DFT results

Calculations on Hf3PN6 (Cmc21) with r2SCAN meta-GGA yield a D(EF) of 0.086 per eV per atom.
Calculations on Ca2IrC2 (P-3m1) with r2SCAN meta-GGA yield a D(EF) of 0.43 per eV per atom.
With r2SCAN meta-GGA, we obtain for ZrTiZnIn (P4mm) a D(EF) of 0.54 per eV per atom.
Calculations on Hf2V4Cu3C3 (C2/c) with r2SCAN meta-GGA yield a D(EF) of 0.68 per eV per atom.
With r2SCAN meta-GGA, we obtain for Sc3Cu4Sn4 (Immm) a D(EF) of 0.21 per eV per atom.
Calculations on EuNpN3 (Imma) with r2SCAN meta-GGA yield a D(EF) of 1.16 per eV per atom.
With r2SCAN meta-GGA, we obtain for UPu2N4 (Pbam) a D(EF) of 0.78 per eV per atom.
With r2SCAN meta-GGA, we obtain for Ag4Au2Sn3 (C2/m) a D(EF) of 0.28 per eV per atom.